Calculated properties

GaY2BP4 [Pm, No. 6] / r2SCAN (remark: without LO-TO splitting) / ω_max(Γ) 687 cm^-1